{"formula": "Ba4Ge2Bi5", "sg": "P2/m", "xc": "r2SCAN+rVV10", "interband ε2 (0.5 eV)": 52, "interband ε2 (0.75 eV)": 27, "interband ε2 (1 eV)": 19, "interband ε2 (1.25 eV)": 18, "interband ε2 (1.5 eV)": 13, "interband ε2 (2 eV)": 13}
{"formula": "iron monoaluminide", "sg": "P4/mmm", "xc": "r2SCAN", "interband ε2 (3 eV)": 11, "interband ε2 (5 eV)": 9.0}
{"formula": "ordered Sc3SiTe1.5Se0.5", "sg": "C2/m", "xc": "r2SCAN", "interband ε2 (3 eV)": 9.7, "interband ε2 (5 eV)": 7.4}
{"formula": "Nb4AuZnC2", "sg": "P-6m2", "xc": "r2SCAN", "interband ε2 (0.5 eV)": 44, "interband ε2 (0.75 eV)": 46, "interband ε2 (1 eV)": 38, "interband ε2 (1.25 eV)": 35, "interband ε2 (1.5 eV)": 23, "interband ε2 (2 eV)": 21}
{"formula": "Ba4SrAl5Sn", "sg": "P-6m2", "xc": "r2SCAN", "interband ε2 (0.5 eV)": 13, "interband ε2 (0.75 eV)": 14, "interband ε2 (1 eV)": 31, "interband ε2 (1.25 eV)": 26, "interband ε2 (1.5 eV)": 23, "interband ε2 (2 eV)": 19}
{"formula": "Ti3Ru4Ge", "sg": "Pmmm", "xc": "r2SCAN", "interband ε2 (0.5 eV)": 3.7, "interband ε2 (0.75 eV)": 11, "interband ε2 (1 eV)": 20, "interband ε2 (1.25 eV)": 18, "interband ε2 (1.5 eV)": 25, "interband ε2 (2 eV)": 35}
{"formula": "Y3HfRu4", "sg": "R-3m", "xc": "r2SCAN", "interband ε2 (3 eV)": 9.6, "interband ε2 (5 eV)": 11}
{"formula": "BaCu3P3", "sg": "Pm-3n", "xc": "r2SCAN", "interband ε2 (0.5 eV)": 46, "interband ε2 (0.75 eV)": 21, "interband ε2 (1 eV)": 30, "interband ε2 (1.25 eV)": 37, "interband ε2 (1.5 eV)": 34, "interband ε2 (2 eV)": 7.5}